Simulation summary

## Cs₂YPu₃O₁₂ (space group C2/m)
r²SCAN results
N_v at 300 K: 3.2e+20 per cm³
separation of the two highest valence bands in the VBM spin channel: 0.01 eV
energy offset to the valence-band maximum of the other spin channel: 0.80 eV